First-principles data

| Crystal | Space group | System | Theory | Remark | Result |
|---|---|---|---|---|---|
| Cu2TiSe2Te | Imm2 | (001) in-plane biaxial strain of +3% | DFT (PBEsol) | doubtful: the gap is so narrow that the bands may be inverted | electron band mass 0.80 m_0 |
| ordered CaAl1.5Ga0.5Se4 | Pm | - | DD-RSH-CAM | - | calculated smallest direct gap 4.189 eV |